First-principles data

With DFT (PBEsol), we obtain for SrGaSnH (space group No. 156) (biaxially strained by +0.8% in the (0001) plane) a wavenumber of the lowest-lying optical phonon at the Brillouin zone centre (negative if imaginary) of 105.1 1/cm. With PET-MAD-S 1.6 (machine-learned potential), we obtain for HfSnC2 (space group No. 115) a wavenumber of the lowest-lying optical phonon at the Brillouin zone centre (negative if imaginary) of 129.5 1/cm.